DFT results

crystal; functional; remark; n-type SBH [eV]; p-type SBH [eV]
NiSi₂(111)/single-layer HfSe₂; r2SCAN+rVV10 with HSE06 band edges; this method failed a lab check: a barrier's change between two contacts, against spectra; 0.285; 0.852
Pd(111)/BiCuS₂(001); r2SCAN+rVV10 with HSE06 band edges; this method failed a lab check: a barrier's change between two metals on one substrate; 0.394; 0.808
R-3m PtCoO2(01-12) on Pnma MoO3(100); r2SCAN+rVV10 with HSE06 band edges; this method failed a lab check: a barrier's change between two metals on one substrate; 0.257; 2.95
δ-NbN(100)/rhombohedral MoS₂(0001); r2SCAN+rVV10 with HSE06 band edges; this method failed a lab check: a barrier's change between two metals on one substrate; 0.343; 1.07
TiAl(110)/SrTiO₃(100); r2SCAN+rVV10 with HSE06 band edges; this method failed a lab check: a barrier's change between two metals on one substrate; 0.210; 3.13
Mo(111)/single-layer WSSe (Se side down); r2SCAN+rVV10 with HSE06 band edges; this method failed a lab check: a barrier's change between two contacts, against spectra; 0.725; 1.20
V(110)/ferroelectric orthorhombic ZrO₂(210), coincidence cell 2; r2SCAN+rVV10 with HSE06 band edges; this method failed a lab check: a barrier's change between two metals on one substrate; 1.07; 4.43
InGaAs₂(110) with a TaSi₂ overlayer; r2SCAN with HSE06 band edges; "this method failed a lab check: a barrier's change between two contacts on one III–V crystal; this method failed a lab check: a barrier's change between two nitrides or other such compounds on Si or Ge"; -0.139; 0.658
PtGe(001)/AlGaAs₂(001) [zincblende (100)]; r2SCAN+rVV10 with HSE06 band edges; this method failed a lab check: a barrier's change between two metals on one substrate; 1.03; 0.719
InAs(100) with a Pt₂Si overlayer; r2SCAN with HSE06 band edges; "this method failed a lab check: a barrier's change between two contacts on one III–V crystal; this method failed a lab check: a barrier's change between two nitrides or other such compounds on Si or Ge"; -0.200; 0.449
Ag(110)/InGaP₂(100) [zincblende (110)]; r2SCAN+rVV10 with HSE06 band edges; this method failed a lab check: a barrier's change between two metals on one substrate; 1.10; 0.681
ZrSi2 on AlSb(110); r2SCAN with HSE06 band edges; "this method failed a lab check: a barrier's change between two contacts on one III–V crystal; this method failed a lab check: a barrier's change between two nitrides or other such compounds on Si or Ge"; 0.787; 0.784